Computed values

GGA-PBEsol run on In₄GaSb₂As₃ (space group Cm) finished: excess enthalpy over a mechanical mixture of Imm2 In₄GaSb₅ and Imm2 In₄GaAs₅ = 8.875 meV/atom
PBEsol+D3(BJ) run on In4GaSbAs4 (space group Imm2) finished: excess enthalpy over a mechanical mixture of Imm2 In₄GaSb₅ and Imm2 In₄GaAs₅ = 1.199 meV/atom